DFT results

| Formula | Space group | Theory | Adsorption energy of CO by a learned potential, on a structure that it relaxed and DFT didn't [eV] |
|---|---|---|---|
| (0001)-oriented rhombohedral YCuOSe surface | R-3m, #166 | learned potential, on a structure that it relaxed and DFT didn't | -0.84 |